Simulation summary

| Formula | System | Method | Remark | Result |
|---|---|---|---|---|
| adsorbed CH3O on Rh(111) (cyclopentadienyl precoverage 1.9 nm⁻²) | slab cell with a surface area of 1.57 nm² | RPBE//rev-vdW-DF2 | the same calculation in rev-vdW-DF2 missed its lab check on clean surfaces; the clean surface's cell may differ in width | change in adsorption energy from the clean surface (positive if weaker) 0.21 eV |
| Pb at the coincidence-site interface joining Mo(001) to TiN(001) | most stable site, solute coverage 1 atom per 0.79 nm², 8:9 coincidence cell, 45° rotation, TiN strained -0.7% and -0.7% | r2SCAN | an idealized interface, with no sites tried inside the TiN | shortest Pb-Ti distance from the solute 2.77 Å; shortest Pb-Mo distance from the solute 2.81 Å; shortest Pb-N distance from the solute 3.31 Å; Bader charge of the Pb solute -0.56 e; Voronoi volume of the Pb solute 18.1 Å³ |
| adsorbate-free β-Si3N4(0001) | surface N atom (bonded to 2 Si, and to C of the adsorbate; 0.3 Å below the adsorbate-free surface's top heavy atom; one of 2 alike) beside intact adsorbed hexafluoroacetylacetone (enol), 0.67 nm⁻² coverage | PBEsol ΔSCF on r²SCAN+rVV10 geometries | its lab check passed, but had no case like this; the surface is metastable, as it has a lower form; at best metastable, as a reacted form is lower | core-level N 1s binding energy (from the vacuum level of the adsorbate-free surface, calibrated to one measured line) 403.72 eV; core-level N 1s binding-energy shift (relative to the substrate's own line) 0.91 eV |
| elementary step RuCl2(CO)3* → RuCl(CO)3* + Cl* on the Al termination of RuAl(100) at 13.0 nm⁻² H precoverage | slab cell with a surface area of 1.07 nm² | RPBE//rev-vdW-DF2 | the layer rearranges into a higher form than its reference, and a lower one may exist; it may split as it lands | activation barrier from the adsorbed reactant 0.21 eV |
| protolytic elimination of CH4 from Sn(CH3)2(OH)2 + H2O to form Sn(CH3)(OH)3 in the gas phase | - | CCSD(T)//ωB97X-D3(BJ) | - | reaction enthalpy at 298 K -45.7 kJ/mol |
| adsorbate-free hexagonal-phase La2O3(0001) | ordered monolayer of the carboxylic acid C19H38O2 (R-COOH → RCOO* + H*, R = octadecyl, H* on a surface anion), 2-molecule cell, 4.99 molecules/nm² | rev-vdW-DF2 | not checked against measurements; includes a rearrangement of the surface | reaction energy per molecule (from the uncoated surface and the gas, negative if favourable) -2.83 eV; reaction energy per area (from the uncoated surface and the gas, negative if favourable) -14.1 eV/nm² |
| shorted Hf0.5Zr0.5O2 FeCAP (Pca21 phase, (001) orientation) with RuAl(110) on both sides | 8 cation planes thick, ordered alloy, CsCl-type RuAl strained to fit the film, abrupt single-domain model, polarization counted from cubic fluorite, with 1/2 O added for each outermost cation at its top interface, polarized toward the top interface, at the interface that the polarization points toward | r²SCAN+rVV10 | not checked against measurements; the film reconstructed here | areal density of contacts from the film's O to the electrode's Al 7.6 per nm²; shortest length of contacts from the film's O to the electrode's Al 1.79 Å; mean length of contacts from the film's O to the electrode's Al 1.86 Å; areal density of contacts from the film's O to the electrode's Ru 11.4 per nm²; shortest length of contacts from the film's O to the electrode's Ru 2.16 Å; mean length of contacts from the film's O to the electrode's Ru 2.25 Å |
| baddeleyite (O2Zr) | Pd replacing Zr, total spin moment of 1 μB in the +1 charge state and 0 μB in the 0 charge state | HISS | the same atoms are lower as another defect; the host also self-traps holes; such values missed their lab check | vertical photoionization energy (hole release from charge +1) 2.33 eV |